DFT results

monoclinic ZrO2 (P21/c), La on Zr's site next to interstitial H, charge 0, C1 symmetry | r2SCAN meta-GGA (remark: the structure may be metastable in r2SCAN) | d(H–O) at the defect: 0.982 Å | d(H···O) from the defect H to the closest acceptor it faces: 1.785 Å | total spin magnetic moment: 0 μB
added Cu atom in a-Zn2SiO4, energetically preferred site of each cell, arithmetic mean over cells | r2SCAN meta-GGA (remark: not checked against measurements; a learned potential made the glass; a charge between them is left out, as it didn't stay on the guest) | charge-state transition level (+/−) referenced to the VBM: 2.54 eV